Computed values

trigonal YScAlN3 (P3m1), -1.2% [1-100] uniaxial strain by WC → computed bandgap 0.19 eV
trigonal TiSSe (P3m1), constrained to the HfSSe lattice by rVV10 (remark: without LO-TO splitting) → top zone-centre optical mode 282 cm-1